Simulation summary

Compound  Space group  System  experiment  Theory  Remark  Result
V2CoSe4  C2/m  +1% uniaxial strain along [100]  -  DFT-PBEsol  -  atomic volume 16.2 A^3/atom
Bi2Se2ICl  Pmn21  -  -  MACE-MPA-0+D3(BJ) (machine-learned potential)  doubtful: it relaxed to a cell whose proportions differ from the given one's by over 8%  atomic volume 31.0 A^3/atom
alpha-PdTi  -  -  -  DFT-PBE  -  ΔE_f -0.54 eV/atom
PbGe  F-43m  -  -  revTPSS  -  atomic volume 32.3 A^3/atom
Mg3Sb2  P-3m1  -  -  PET-OMAD-S (machine-learned potential)  -  wavenumber of the lowest-lying optical phonon at the Brillouin zone centre (negative if imaginary) 75.02 cm⁻¹
rock-salt AgBr  -  +1% biaxial strain in the (111) plane, other dimensions held  unstrained AgBr (Fm-3m): hole mass 0.79 m_e (single crystal, polaron mass; one of two values from band anisotropy, cyclotron resonance)  DFT-PBEsol  doubtful  hole eff. mass (directional harmonic avg.) 0.512 m_0
Ge3C  P-4m2  -  -  GFN1-xTB (tight binding)  -  C44 50.23 GPa; VRH Poisson's ratio 0.290; theoretical Vickers hardness (H_v, empirical model) 7.052 GPa; polycrystalline P-wave velocity 5.499 km/s; aggregate shear-wave velocity V_S 2.991 km/s; θ_D^el 377.1 K
Be3Cd3S5Te  P3m1  -  -  PET-OMat-S (machine-learned potential)  -  atomic volume 21.3 A^3/atom